2H-GaSb by HSE06 + spin-orbit coupling -> 300 K conductivity-to-relaxation-time ratio (undoped) 5.2e-05 ×10¹⁸ per Ω m s, 600 K conductivity-to-relaxation-time ratio (undoped) 0.020 ×10¹⁸ per Ω m s, 900 K conductivity-to-relaxation-time ratio (undoped) 0.20 ×10¹⁸ per Ω m s